At the r2SCAN+rVV10 level, ZrIr3 (110)/Ta3B2 (110) shows an ideal work of separation (W_sep) of 5.72 J/m2, a shortest film–substrate distance of 2.46 Å and a work function of ZrIr3 minus that of Ta3B2 of -0.15 eV.
At the r2SCAN+rVV10 level, Al (111)/K3P (0001) (remark: this method failed a lab check: work of separation) shows an ideal work of separation (W_sep) of 0.46 J/m2.
According to r2SCAN+rVV10, TiC (100)/SrPo (100) has a shortest film–substrate distance of 2.86 Å and an interface dipole of 0.56 eV.
According to r²SCAN, a substitutional Al impurity (Ga or In site) at the In0.5Ga0.5P/GaAs(001) interface (sheet concentration of 1.56×10¹⁴ atoms/cm²) has an energy for Ga-site substitution in the GaAs interior with respect to the main interfacial site of 0.10 eV, an energy on the Ga site in the eighth atomic layer of GaAs relative to the main interface site of 0.10 eV, an impurity energy on the Ga sublattice in the fourth atomic plane of GaAs, referenced to the principal interfacial site of 0.10 eV, an energy for Ga-site substitution in the second GaAs atomic layer with respect to the main interfacial site of 0.08 eV, an energy change on moving the impurity from the main interface site to the In site in the first atomic layer of In0.5Ga0.5P of 0.03 eV and an energy change on moving the impurity from the main interface site to the Ga site in the first atomic layer of In0.5Ga0.5P of 0.00 eV.
According to r2SCAN+rVV10, P42/mnm MgF2(100) on Fd-3m Ge(100) has an ideal work of separation (W_sep) of 0.39 J/m2, a shortest film–substrate distance of 2.12 Å and an interface dipole of 0.45 eV.
According to r2SCAN+rVV10, MgO (100)/VN (100) (remark: this method missed its lab check) has a film k-value (static, out-of-plane) of 9.81.
At the r2SCAN+rVV10 level, LuPd (100)/MgSiAs2 (110) (remark: this method failed a lab check: work of separation) shows an ideal work of separation (W_sep) of 2.40 J/m2.
At the r²SCAN level, the B0.9Ti0.1O1.55/GaP heterojunction (remark: a learned potential made the glass; this method failed its lab check) shows a mass density of the insulator of 1.670 g/cm^3 and a relative permittivity of the insulating film at optical frequencies of 2.120.
According to r2SCAN+rVV10 with dielectric-dependent hybrid r2SCAN band edges, AlSb (100) deposited on GaSb (100), coincidence cell 2 (remark: this method missed its lab check) has a ΔE_c (AlSb relative to GaSb) of 0.59 eV. In the lab, the interface of GaSb with AlSb shows a conduction band offset of 0.49 eV (AlSb's edge is the higher).
At the r2SCAN+rVV10 level, LiB3O5 (210)/ZnGeN2 (010) shows an ideal work of separation (W_sep) of 1.05 J/m2, a shortest film–substrate distance of 1.42 Å and an interface dipole of 0.29 eV.
At the r2SCAN+rVV10 level, CuAl (11-2)/AlSb (110) (remark: this method failed a lab check: work of separation) shows an ideal work of separation (W_sep) of 1.41 J/m2.
At the r2SCAN+rVV10 level, ZnCl2 (010)/InGaO3 (10-10) shows an ideal work of separation (W_sep) of 0.71 J/m2, a shortest film–substrate distance of 1.92 Å and an interface dipole of 0.50 eV.
At the r2SCAN+rVV10 level, a Pd (111) coating on corundum-type In2O3 (0001) shows an interfacial distance of 2.15 Å.
According to r²SCAN, zinc impurity on the gallium site at the Al(001)/GaAs(001) interface, arsenic-terminated (sheet concentration of 1.56×10¹⁴ atoms/cm²) (remark: an idealized interface; this method failed its lab check on Si and Ge) has an n-type SBH of 0.91 eV and a p-type SBH of 0.05 eV.
At the r2SCAN+rVV10 level, PbClF (001)/tetragonal PbTiO3 (100) shows an ideal work of separation (W_sep) of 0.66 J/m2, a shortest film–substrate distance of 2.64 Å and an interface dipole of -0.46 eV.
According to r2SCAN+rVV10 with HSE06 band edges, I4/mmm Pt2Si(100) on I-42d CdSnAs2(100) (remark: this method failed a lab check: a barrier's change between two metals on one substrate) has a Φ_Bn of -0.16 eV and a Φ_Bp of 0.35 eV.
According to r2SCAN+rVV10, P63/mmc WSe2(0001) on Pnma SrCO3(001) has an ideal work of separation (W_sep) of 0.30 J/m2, a shortest film–substrate distance of 3.15 Å and an interface dipole of 0.27 eV.
According to r2SCAN+rVV10, an Al3Sc (111) coating on Sc-ended ScB2 (0001) has a separation work of 2.71 J/m2, an adhesion energy W_ad (capped at twice the metal's surface energy) of 2.71 J/m2, an equilibrium contact angle of 36 ° and an interfacial distance of 2.62 Å.
At the r2SCAN with HSE06 band edges level, the interface between Zr3Au and AlN (0001) (remark: this method failed its lab check) shows a Φ_Bn of 2.53 eV and a Φ_Bp of 3.08 eV.
At the r2SCAN+rVV10 level, Pm-3m ScRh3(110) on P-3m1 Cs2PtC2(10-10) shows a shortest film–substrate distance of 2.54 Å and an interface dipole of 3.15 eV.
At the r2SCAN with HSE06 band edges level, the interface between Ni2In and AlGaN2 (0001) (remark: this method failed its lab check) shows a Φ_Bn of 1.07 eV and a Φ_Bp of 3.11 eV.
At the r2SCAN+rVV10 level, I41/amd HfSiO4(100) on F-43m AlSb(110) shows an ideal work of separation (W_sep) of 1.23 J/m2, a shortest film–substrate distance of 1.83 Å and an interface dipole of -0.77 eV.
At the HSE06 + SOC level, the Ge–InxGa1−xP (x = 0.1875) heterointerface on a (110) Ge substrate shows a ΔE_v (Ge relative to In0.1875Ga0.8125P) of 0.929 eV, a calculated E_g(Ge) of 0.716 eV and a calculated E_g(In0.1875Ga0.8125P) of 1.915 eV.
At the r2SCAN with HSE06 band edges level, the interface between YRh5 and GaN (000-1) (remark: this method failed its lab check) shows a Φ_Bn of 0.88 eV and a Φ_Bp of 2.27 eV.